Simulation summary

non-crystalline In–Ga–Zn oxide with [In]:[Ga]:[Zn] = 1:2:1, O atom (bonded to 1 In and 2 Ga; 2.92 Å from the defect) at an O vacancy (charge +2; the missing O was bonded to 1 In and 2 Ga; nearest metals Ga at 2.1 Å, In at 2.4 Å, Ga at 2.5 Å, Ga at 3.2 Å and Ga at 3.4 Å)
functional: r2SCAN
remark: not checked against measurements; a learned potential made the glass; without the cell's charged background, about 0.2 eV higher per unit of positive charge; with the core hole its sign may differ
O 1s binding energy shift without final-state effects, relative to the O average in the defect-free film: 0.11 eV
initial-state chemical shift of the O 1s XPS binding energy from the same atom's defect-free value: 0.14 eV